DFT results

## OH-terminated amorphous HfO2 (6.7 OH nm⁻²), reaction C6H6O3P* + H* → C6H6 + HO3P* at a full inhibitor layer of phenylphosphonic acid (bound by PhPO3H2 + OH* → PC6H5O3* + H* + H2O; 3.3 per nm²), 1.19 nm² supercell
rev-vdW-DF2//r2SCAN+rVV10 results
remark: r2SCAN+rVV10 missed its lab check on layers' densities and losses; one patch of a glass that a learned potential made
reaction barrier: 2.30 eV

## bare TiN(100) slab, reaction [C6H6N]* + ZnEt2 → Et* + [C6H6N]ZnEt (ZnEt2 = diethylzinc) at a full inhibitor layer of aniline (bound by aniline → C6H6N* + ½ H2; 4.5 per nm²), 1.78 nm² supercell
optB88-vdW//r2SCAN+rVV10 results
remark: not checked against measurements; from a constrained structure, not a true saddle
ΔE_TS (vs. separated reactants): 1.66 eV
activation energy from the adsorbed state: 2.22 eV